| Compound | System | Method | Remark | Result |
|---|---|---|---|---|
| Ti substituting for Si at the coincidence interface of Si-terminated CoSi2(111) with Ta-terminated WC-type TaN(0001) | one solute atom per 0.86 nm², matched at 7:12 surface cells, rotated by 10.9°, TaN strained by -2.2% and -2.2% | PBEsol | not checked against measurements; an idealized interface, with no sites tried inside the TaN | E_seg,min (from a substitutional site in bulk CoSi₂, negative if bound) -0.57 eV |
| Al substituting for Si at the Σ9 (221)[1-10] symmetric tilt grain boundary in fluorite CoSi2 | solute on the roomiest Si site, 1.27 nm² of boundary per solute atom | r2SCAN | not checked against measurements | energy of the segregated solute minus that of the solute on a substitutional site in bulk CoSi₂ -0.39 eV |